| formula | symmetry | system | measured | functional | remark | result |
|---|---|---|---|---|---|---|
| SnGe2Si3N8 | Pm, no. 6 | Sb-on-Ge substitution (Sb(Ge)) (site 1 of 2), 1 out of 4 | - | GGA-PBEsol | doubtful | net spin moment of the cell 0.333 μB; largest spin moment on one atom 0.060 μB |
| As2S3 (arsenic(III) sulfide) | C2/m, no. 12 | Sn-on-As substitution (Sn(As)) (6-fold site), 1 out of 12 | - | rev-vdW-DF2 | doubtful: the moment doesn't fit the electron count, so bands are partly filled on this k-mesh | net spin moment of the cell 0.666 μB; largest spin moment on one atom 0.130 μB |
| PbSnS2 | Pmc21 | (110) surface, 11.9 Å film | - | GGA-PBE | - | mean distance to the nearest neighbour 2.679 Å; distance between the film's outermost nuclei 12.04 Å; shortest distance between two atoms 2.607 Å |
| BaGeO3 (barium germanate) | P212121, no. 19 | - | - | SevenNet-0 (machine-learned potential) | - | volume 17.8 Å³/atom |
| PtCuAl4 | R-3m, no. 166 | neutral vacant Al site (Va(Al)) (10-fold site), 24-atom cell, μi = μi(pure element) | - | LDA | doubtful: it includes the strain energy of another functional's geometry | formation energy 2.50 eV |
| Cd2GeSiO6 | R3 | Ga substituting for Si, 1 in 4 | - | LDA | - | net spin moment of the cell 0.999 μB; largest spin moment on one atom 0.065 μB |
| PtCu3 (100) surface | P2/m, no. 10 | 4.2 Å thick film | bulk PtCu3 (disordered fcc (A1), Fm-3m): band gap = 0 eV (metallic, no gap) | GGA-PBEsol | - | calculated band gap 0.00 eV |
| CsCl-type MgTl | - | Sn-on-Tl substitution (Sn(Tl)), with 25% tin | - | GGA-PBEsol | - | density of states within about 0.4 eV of the Fermi level 0.418 states/eV per atom |